Simulation summary

| Formula | Space group | Method | Energy relative to the composition-weighted average of WMoRuNi and WNbRuNi in their Pmmm forms [meV atom⁻¹] |
|---|---|---|---|
| W3NbMo2Ru3Ni3 | P-1 | r2SCAN+rVV10 | -4.577 |